DFT results

* amorphous InGaZnO4 of low density (5.24 g/cm³), Ga atom (bonded to 4 O at 1.81 to 1.89 Å), defect-free, quenched sample 5: r2SCAN with semicore states (remark: such values missed their lab check; a learned potential made the glass) quadrupole coupling C_Q of ⁷¹Ga 12.9 MHz